DFT results

* RuBr$_{3}$, 2D sheet: PET-OMat-S (machine-learned potential) lowest optical phonon at the zone centre (negative if imaginary) 68.04 cm⁻¹
* 2H-AlP, in the GaP lattice: GGA-PBE calculated band gap 1.97 eV [experiment: unstrained AlP (zincblende, F-43m): band gap 2.45 eV (298 K, indirect)]